{"compound": "ordered Ge0.8Si0.2", "space_group": "C2/m", "method": "HSE06", "remark": "doubtful: it includes the strain energy of another functional's geometry", "enthalpy of formation [eV per atom]": 0.01}